We ran rev-vdW-DF2 on trigonal Bi1 In1 Te3 (No. 156) and found that its calculated energy gap of a single layer in vacuum is 0.56 eV. When rhombohedral Br2 Zr1 (No. 160) is calculated with optB86b-vdW, the calculated energy gap of a single layer in vacuum is 0.82 eV. When HSi2O3Cl (P1) is calculated with optB86b-vdW, the calculated energy gap of a single layer in vacuum is 6.57 eV. When trigonal Ca1 H2 S2 (No. 164) (orbitals: Ca H S) is calculated with r²SCAN+rVV10, the calculated energy gap of a single layer in vacuum is 4.30 eV. When tetragonal Br2 Ca2 Cu1 O2 (No. 139) is calculated with r²SCAN+rVV10, the calculated energy gap of a single layer in vacuum is 0.71 eV. We ran r²SCAN+rVV10 on triclinic Be1 F1 H1 (No. 2) (orbitals: Be F H) and found that its calculated energy gap of a single layer in vacuum is 6.59 eV. When rhombohedral Cl1 H1 Sc1 (No. 166) is calculated with vdW-DF3-opt2, the calculated energy gap of a single layer in vacuum is 0.00 eV. When monoclinic P2 Te3 (No. 8) is calculated with r²SCAN+rVV10, the calculated energy gap of a single layer in vacuum is 2.08 eV.